According to HSE06, the Hf_La–F_O complex in hexagonal lanthanum sesquioxide (space group P-3m1) (charge-state-specific ground-state geometry) (remark: not checked against measurements) has a relaxation volume ΔV_rel of the +2 charge state, Fermi energy at the valence band edge of -4.9 Å³, a ΔV_rel (q = +2, EF = EC) of -3.3 Å³, a dE_f/dε_∥ ((001) biaxial strain, tension positive, charge state +2, EF = E_VBM) of 78 meV/%, a minimum ∂E_form/∂ε over orientations, uniaxial tension along [100] with lateral relaxation, charge state +2, Fermi level at Ev of -4 meV/% and a max. dE_f/dε over orientations (uniaxial stress ∥ [100], tensile ε > 0, q = +2, EF = E_VBM) of 49 meV/%.
At the ωB97M-V/SMD//B3LYP-D4 with no outer waters level, aqueous [Au(C3H3N2)2]⁻ (linear, singlet, ligand bound by 2 ring N; ligand, in any protonation state: imidazole) shows an Au–N(ring) WBI of 0.42.
At the HSE06 ΔSCF on r²SCAN+rVV10 geometries level, an O atom (bonded to Mo; one of 2 alike) of intact adsorbed MoO2Cl2 on OH/H-terminated AlN(10-10) (one OH on each top-layer Al, one H on each top-layer N) (surface concentration Γ = 1.08 nm⁻²) (remark: its lab check passed, but had no case like this; the surface is metastable, as it has a lower form) shows an O 1s binding energy (referenced to the vacuum level of the adsorbate-free surface, calibrated to one measured line) of 535.83 eV.
At the HSE06 on r²SCAN geometries level, an O atom (bonded to 2 In and 1 Ga; 3.07 Å from the defect) at interstitial H (charge -1; as a hydroxyl; nearest metals Ga at 2.6 Å, Ga at 2.7 Å, In at 2.9 Å, Ga at 3.0 Å and Ga at 3.4 Å) in InGaZnO4 with an amorphous structure (remark: such values missed their lab check; a learned potential made the glass; metals trap two of the electrons, and in HSE06 such forms are almost never as stable as charge +1; includes a lasting rearrangement of the glass) shows an oxygen-17 quadrupolar coupling C_Q of 5.39 MHz.
At the r2SCAN level, an O atom (bonded to 2 In and 1 Ga; 4.00 Å from the defect) at an O vacancy (charge 0; the missing O was bonded to 1 In and 2 Ga; nearest metals Ga at 1.3 Å, In at 1.9 Å, Ga at 2.0 Å, Zn at 3.3 Å and Ga at 3.4 Å) in amorphous oxide with a metal composition of In:Ga:Zn = 1:4:1 (remark: such values missed their lab check; a learned potential made the glass) shows an oxygen-17 quadrupolar coupling C_Q of 5.90 MHz and an electric field gradient asymmetry parameter of 0.36.
At the r²SCAN+rVV10//rev-vdW-DF2 level, the reaction Si2Cl6* → 2 SiCl3* on Si-terminated tetragonal MoSi2(112) precovered with 16.9 Si per nm² (slab cell with a surface area of 1.24 nm²) (remark: the same calculation in rev-vdW-DF2 missed its lab check on clean surfaces' barriers; the layer has a lower arrangement that the search missed; the surface itself rearranges; counts from the reactant's rearranged layer; a lower path, on which other bonds change too, may exist; DFT didn't follow the whole path) shows a transition-state energy referenced to the vapour-phase reactant of 0.26 eV.
At the PBEsol ΔSCF on r²SCAN+rVV10 geometries level, a surface O atom (bonded to H and Hf, and to Mg of the adsorbate; 0.2 Å below the adsorbate-free surface's top heavy atom) beside the adsorbed product of the step O-H* + MgCp2 → O-Mg(C5H5)* + CpH on hydroxylated monoclinic HfO2(-111) slab carrying 2.3 terminal OH groups, 2.3 bridging OH groups and 2.3 H2O molecules per square nanometer of surface (surface concentration Γ = 0.76 nm⁻²) (remark: its lab check passed, but had no case like this; the product may have lower forms) shows an O 1s binding energy (referenced to the vacuum level of the adsorbate-free surface, calibrated to one measured line) of 536.26 eV and a ΔEB(O 1s) relative to the substrate line of 1.37 eV.
According to DD-RSH-CAM, a bismuth atom occupying an aluminum lattice site in normal spinel MgAl2O4 (remark: a charge may not be stable) has a free-to-bound emission linewidth at 300 K (electron capture in charge state +1) of 0.82 eV.
According to r²SCAN+rVV10, pyridine adsorbed on bare TiC(100) (coverage 0.82 per nm², intact) has an adsorbate net charge from Bader analysis of 0.00 e and an adsorbate-induced work function change of -1.04 eV.
At the PBEsol level, Ta5 cluster adsorbed on monolayer MoSe2 (lowest total energy among the structures sampled, no cluster-surface reaction) (remark: the same calculation in r2SCAN+rVV10 missed its lab check; a larger cell may hold a lower, longer shape; rests on an intact structure that is metastable against reacting with the surface; the program warned about an electronic state) shows a single-atom removal energy, referenced to an isolated adatom on the surface of 4.19 eV.
At the rev-vdW-DF2 level, Si-terminated IrSi(011) with one Ir atom 0.6 Å below the surface replaced by Zr (zirconium atom shifts off its nominal site on relaxing, crystal axes b < a < c) (remark: this method missed its lab check on pure metals) shows a formation energy of substitutional Zr on the Ir site (referenced to the elemental solids) of -0.12 eV.
According to HISS, Nb_Al in sapphire (aluminum(III) oxide) (N↑ − N↓ equivalent to 1 μB at q = +1 and 2 μB at q = 0) has a ΔQ (+1/0) of 1.16 amu^½ Å and a largest atom displacement on changing charge state, +1/0 of 0.11 Å.
According to G0W0@ωB97X-D3(BJ)//ωB97X-D3(BJ), gaseous Te(NH2)(OtBu) (name: amido(tert-butoxo)tellurium) (remark: not checked against measurements) has an IE of occupied level 14, numbered from the top with degenerate levels merged of 17.8 eV, an IE of occupied level 15, numbered from the top with degenerate levels merged of 19.9 eV, an IE of occupied level 16, numbered from the top with degenerate levels merged of 22.5 eV, an IE of occupied level 17, numbered from the top with degenerate levels merged of 24.9 eV, an IE of occupied level 18, numbered from the top with degenerate levels merged of 26.8 eV and an IE of occupied level 19, numbered from the top with degenerate levels merged of 30.2 eV.
According to r2SCAN, a Ga atom (bonded to 5 O; 3.64 Å from the defect) at interstitial H (charge -1; as a hydroxyl; nearest metals Ga at 2.4 Å, Ga at 2.6 Å, Ga at 3.0 Å, Ga at 3.4 Å and Ga at 3.4 Å) in Ga2O3 with an amorphous structure (remark: such values missed their lab check; a learned potential made the glass; metals trap two of the electrons; includes a lasting rearrangement of the glass) has a nuclear quadrupole coupling constant C_Q of ⁷¹Ga of -9.5 MHz and an electric field gradient asymmetry parameter of 0.83.
According to r²SCAN+rVV10 on rev-vdW-DF2 geometries, an ordered monolayer of the phosphonic acid C4H11O3P (R-PO(OH)2 → RPO3* + H2, R = butyl) on unmodified RuAl (110) surface (surface density 3.19 molecules per nm², 2 in each cell) (remark: not checked against measurements; r2SCAN+rVV10's magnetism here may be an artefact) has a substrate work function before coating of 4.82 eV.
At the r2SCAN level, niobium(III) nitride (space group Fm-3m) ([111] compression with full transverse and shear relaxation) (remark: in r2SCAN the structure is unstable, or nearly so, even before it's strained) shows a transverse strain along [1-10] at 12% compressive strain of 4.9 %, a transverse strain along [1-10] at 14% compressive strain of 5.9 %, a transverse strain along [1-10] at 16% compressive strain of 7.0 %, a transverse strain along [1-10] at 17.3% compressive strain of 7.8 %, a transverse strain along [1-10] at 18% compressive strain of 8.2 % and a transverse strain along [1-10] at 19% compressive strain of 8.8 %.